* bare Rh(111), surface Rh atom (bonded to 9 Rh, and to N and Si of the adsorbate; 0.1 Å above the adsorbate-free surface's top heavy atom) beside reacted SiH2(NMe2)2 (split into C4H12N2Si (on Rh) and 2 × H (on Rh)), coverage 1.01 per nm²: PBEsol ΔSCF on r2SCAN+rVV10 geometries (remark: its lab check passed, but had no case like this; other products may be lower) core-level Rh 3d5/2 binding energy (from the Fermi level, calibrated to one measured line) 307.17 eV, core-level Rh 3d5/2 binding-energy shift (relative to the substrate's own line) -0.05 eV